Q: What does r²SCAN ΔSCF on r²SCAN+rVV10 geometries give for a surface Ti atom (bonded to 5 O and H; 1.7 Å below the adsorbate-free surface's top heavy atom) beside intact adsorbed trisilylamine on hydroxylated anatase TiO2(001), with 4.7 terminal OH per nm² (coverage 0.78 per nm²) (remark: its lab check passed, but had no case like this; the real surface's full reconstruction is left out; less sure for a transition metal in a compound)?
A: The ΔEB(Ti 2p3/2) relative to the substrate line is -0.06 eV, the initial-state contribution to the Ti 2p3/2 core-level shift relative to the substrate peak is -0.16 eV and the relaxation contribution to the Ti 2p3/2 chemical shift with respect to the substrate peak is 0.10 eV.

Task: estimate the r²SCAN ΔSCF on r²SCAN+rVV10 geometries result for a surface Ti atom (bonded to 7 Si, and to O and C of the adsorbate; level with the adsorbate-free surface's top heavy atom) beside intact adsorbed COS on bare C54-TiSi2(001) (coverage 0.64 per nm²) (remark: its lab check passed, but had no case like this; the thin slab distorts; the surface is metastable, as it has a lower form; partly dissociated, with a bond stretched by over 18%).
Answer: ΔEB(Ti 2p3/2) relative to the substrate line 0.66 eV, initial-state contribution to the Ti 2p3/2 core-level shift relative to the substrate peak 0.91 eV and relaxation contribution to the Ti 2p3/2 chemical shift with respect to the substrate peak -0.25 eV